Crystal; Space group; Method; Result
CaAg4Ga2; P4_2/mnm, #136; the RPA on the volume (on r²SCAN's orbitals); RPA atomic volume 19.21 Å^3/atom
TaMn2B4; Immm; r²SCAN+DMFT at 600 K with a fixed double counting; "magnetic-ion contribution to the states at the poorer edge of the DMFT gap (0 if there is no gap or a wide band sets it) 0.00 %; DMFT average long-lived local moment per Mn atom 1.52 Bohr magnetons"
Sr4CaCl10; Immm, #71; r²SCAN+rVV10; E_f -2.89 eV per atom
HfSnF6; Fm-3m, #225; r2SCAN meta-GGA; net spin moment 0.00 μ_B/atom